When SiC [#194] (-1% uniaxial strain along [11-20]) is calculated with non-SCC DFTB (tight binding), the lowest zone-center optical phonon frequency (negative if imaginary) is 439.3 cm⁻¹.
When ordered W0.5Mo0.5Al5 [#149] is calculated with PET-MAD-S 1.6 (machine-learned potential), the lowest zone-center optical phonon frequency (negative if imaginary) is 119.8 cm⁻¹.
We ran PET-OMat-S (machine-learned potential) on Cu6SeS5 [Cm] and found that its lowest zone-center optical phonon frequency (negative if imaginary) is 17.98 cm⁻¹.
When PdCoFe2 [#123] (on the lattice of Fe2CoNi) is calculated with PBEsol, the lowest zone-center optical phonon frequency (negative if imaginary) is 192.3 cm⁻¹.
We ran PBEsol on AlInS3 [#194] (-1% uniaxial strain along [11-20]) and found that its lowest zone-center optical phonon frequency (negative if imaginary) is -38.24 cm⁻¹.
We ran GFN1-xTB (tight binding) on rock-salt TiN [Fm-3m] (+0.75% biaxial strain in the (110) plane) and found that its lowest zone-center optical phonon frequency (negative if imaginary) is 263.9 cm⁻¹.
We ran PET-OMAD-S (machine-learned potential) on InSc2Y3N6 [#156] and found that its lowest zone-center optical phonon frequency (negative if imaginary) is 77.16 cm⁻¹.
When BeLiAs [#129] (-2% uniaxial strain along [100]) is calculated with LDA, the lowest zone-center optical phonon frequency (negative if imaginary) is 115.1 cm⁻¹.
We ran PBE on ordered CdSe0.5Te0.5 [#160] (+2% biaxial strain in the (0001) plane, other dimensions held) and found that its lowest zone-center optical phonon frequency (negative if imaginary) is 33.36 cm⁻¹.
When PtS [P42/mmc] (-3% biaxial strain in the (100) plane) is calculated with PBEsol, the lowest zone-center optical phonon frequency (negative if imaginary) is 107.0 cm⁻¹.
We ran GFN1-xTB (tight binding) on NbWS4 [P-6m2] and found that its lowest zone-center optical phonon frequency (negative if imaginary) is 14.79 cm⁻¹.
When Hf3Sn [Fm-3m] is calculated with r2SCAN, the lowest zone-center optical phonon frequency (negative if imaginary) is 91.73 cm⁻¹.
When hexagonal CdTe is calculated with PBE, the lowest zone-center optical phonon frequency (negative if imaginary) is 28.21 cm⁻¹.
When ordered Sn0.25Si0.25Ge0.5 [#156] is calculated with LDA, the lowest zone-center optical phonon frequency (negative if imaginary) is 47.76 cm⁻¹.
When an atomically thin sheet of C (-1% uniaxial strain in its plane, at right angles to a shortest lattice vector) is calculated with PBE, the lowest zone-center optical phonon frequency (negative if imaginary) is 865.3 cm⁻¹.
When CuAgS [#63] (-3.6% biaxial strain in the (010) plane) is calculated with r2SCAN, the lowest zone-center optical phonon frequency (negative if imaginary) is 32.17 cm⁻¹.
When an atomically thin sheet of BiInPBr (+1% biaxial strain in its plane) is calculated with LDA, the lowest zone-center optical phonon frequency (negative if imaginary) is 62.02 cm⁻¹.
We ran PBEsol on Na3P [#225] (on the lattice of Na3As) and found that its lowest zone-center optical phonon frequency (negative if imaginary) is 88.12 cm⁻¹.
We ran SevenNet-0 (machine-learned potential) on CrTiB3 [#63] and found that its lowest zone-center optical phonon frequency (negative if imaginary) is 119.3 cm⁻¹.
We ran LDA on CdZnHg2Te4 [P-42m] (+2% uniaxial strain along [001]) and found that its lowest zone-center optical phonon frequency (negative if imaginary) is 21.32 cm⁻¹.
We ran SevenNet-0 (machine-learned potential) on Ir2NiRuAl4 [Cmmm] and found that its lowest zone-center optical phonon frequency (negative if imaginary) is 76.95 cm⁻¹.
When Ta2NbMoC4 [Cm] is calculated with PET-OMAD-S (machine-learned potential), the lowest zone-center optical phonon frequency (negative if imaginary) is 99.88 cm⁻¹.
When CdZnSeTe [Pmm2] (-2.4% biaxial strain in the (100) plane) is calculated with PBE, the lowest zone-center optical phonon frequency (negative if imaginary) is 43.18 cm⁻¹.
We ran PBE+D3(BJ) on As [#64] and found that its lowest zone-center optical phonon frequency (negative if imaginary) is -26.02 cm⁻¹.
We ran PBE+D3(BJ) on Pb2CGe [#115] and found that its lowest zone-center optical phonon frequency (negative if imaginary) is 43.00 cm⁻¹.
When ordered Al0.75In0.25 [#139] (+2% biaxial strain in the (001) plane, other dimensions held) is calculated with LDA, the lowest zone-center optical phonon frequency (negative if imaginary) is 110.8 cm⁻¹.
We ran PBE on Zr2CaPbO6 [#65] and found that its lowest zone-center optical phonon frequency (negative if imaginary) is -116.7 cm⁻¹.
When demicheleite-(Cl) (BiSCl) (-1.5% biaxial strain in the (001) plane) is calculated with PBE+D3(BJ), the lowest zone-center optical phonon frequency (negative if imaginary) is 32.21 cm⁻¹, the relative permittivity εr (electronic contribution, averaged over directions) is 7.590 and the isotropically averaged refractive index n(λ → ∞) is 2.755.
We ran PET-OMat-S (machine-learned potential) on ordered In0.5Ga0.5P0.5Sb0.5 [#160] and found that its lowest zone-center optical phonon frequency (negative if imaginary) is 46.90 cm⁻¹.
When ZrAl2MgO6 [#123] is calculated with SevenNet-0 (machine-learned potential), the lowest zone-center optical phonon frequency (negative if imaginary) is -233.1 cm⁻¹.
When PbTlI3 [#63] (+4.5% shear strain between [001] and [100]) is calculated with r2SCAN, the lowest zone-center optical phonon frequency (negative if imaginary) is 11.18 cm⁻¹, the relative permittivity εr (electronic contribution, averaged over directions) is 5.878 and the isotropically averaged refractive index n(λ → ∞) is 2.424.
When ZnGeNAs [#156] is calculated with PBE, the lowest zone-center optical phonon frequency (negative if imaginary) is 29.20 cm⁻¹.